First-principles data

Crystal, Symmetry, System, Method, Shortest Ra–Ra distance [Å]
monoclinic Rb5RaK4Cu2Sb4, Cm, dopants close together, PBEsol, 4.024